Simulation summary

r2SCAN with spin–orbit coupling predicts that CsAgBi2O4 (C2/m) has a valence-band spin splitting of 0.00 meV, a spin-splitting coefficient α_VB of 0.00 eV Å, a spin-orbit-induced spin splitting in the conduction band of 0.00 meV and a spin-splitting parameter α of the conduction band of 0.00 eV Å.

r2SCAN with spin–orbit coupling predicts that Sr2BiAlO6 (strontium bismuth aluminum oxide) (I4/m, #87) has a valence-band spin splitting of 0.00 meV, a spin-splitting coefficient α_VB of 0.00 eV Å, a spin-orbit-induced spin splitting in the conduction band of 0.00 meV and a spin-splitting parameter α of the conduction band of 0.00 eV Å.

r2SCAN with spin–orbit coupling gives Li2YInS4 (P2/m) a valence-band spin splitting of 0.00 meV, a spin-splitting coefficient α_VB of 0.00 eV Å, a spin-orbit-induced spin splitting in the conduction band of 0.00 meV and a spin-splitting parameter α of the conduction band of 0.00 eV Å.

r2SCAN with spin–orbit coupling predicts that Rb2Re3Se6 (rubidium rhenium selenide) (C2/c, #15) has a valence-band spin splitting of 0.00 meV, a spin-splitting coefficient α_VB of 0.00 eV Å, a spin-orbit-induced spin splitting in the conduction band of 0.00 meV and a spin-splitting parameter α of the conduction band of 0.00 eV Å.

r2SCAN with spin–orbit coupling predicts that Ba2Al2O5 (barium aluminum oxide) (Imma, #74) has a valence-band spin splitting of 0.00 meV, a spin-splitting coefficient α_VB of 0.00 eV Å, a spin-orbit-induced spin splitting in the conduction band of 0.00 meV and a spin-splitting parameter α of the conduction band of 0.00 eV Å.

r2SCAN with spin–orbit coupling gives Sr2Sn(Se4)(OH)6·6H2O (P-1, #2) a valence-band spin splitting of 0.00 meV, a spin-splitting coefficient α_VB of 0.00 eV Å, a spin-orbit-induced spin splitting in the conduction band of 0.00 meV and a spin-splitting parameter α of the conduction band of 0.00 eV Å.

r2SCAN with spin–orbit coupling predicts that LiBrF4 (C2/c) has a valence-band spin splitting of 0.00 meV, a spin-splitting coefficient α_VB of 0.00 eV Å, a spin-orbit-induced spin splitting in the conduction band of 0.00 meV and a spin-splitting parameter α of the conduction band of 0.00 eV Å.

r2SCAN with spin–orbit coupling gives Na2TaNbN4 (sodium tantalum niobium nitride) (P2/m, #10) a valence-band spin splitting of 0.00 meV, a spin-splitting coefficient α_VB of 0.00 eV Å, a spin-orbit-induced spin splitting in the conduction band of 0.00 meV and a spin-splitting parameter α of the conduction band of 0.00 eV Å.

r2SCAN with spin–orbit coupling predicts that Li3BiO(OH)4·2H2O (P-1) has a valence-band spin splitting of 0.00 meV, a spin-splitting coefficient α_VB of 0.00 eV Å, a spin-orbit-induced spin splitting in the conduction band of 0.00 meV and a spin-splitting parameter α of the conduction band of 0.00 eV Å.

r2SCAN with spin–orbit coupling gives NaTeO2Br (P21/m) a valence-band spin splitting of 0.00 meV, a spin-splitting coefficient α_VB of 0.00 eV Å, a spin-orbit-induced spin splitting in the conduction band of 0.00 meV and a spin-splitting parameter α of the conduction band of 0.00 eV Å.

r2SCAN with spin–orbit coupling predicts that In2Te5 (indium telluride) (I4/m, #87) has a valence-band spin splitting of 0.00 meV, a spin-splitting coefficient α_VB of 0.00 eV Å, a spin-orbit-induced spin splitting in the conduction band of 0.00 meV and a spin-splitting parameter α of the conduction band of 0.00 eV Å.

r2SCAN with spin–orbit coupling gives NaAgCaBr4 (sodium silver calcium bromide) (Imma, #74) a valence-band spin splitting of 0.00 meV, a spin-splitting coefficient α_VB of 0.00 eV Å, a spin-orbit-induced spin splitting in the conduction band of 0.00 meV and a spin-splitting parameter α of the conduction band of 0.00 eV Å.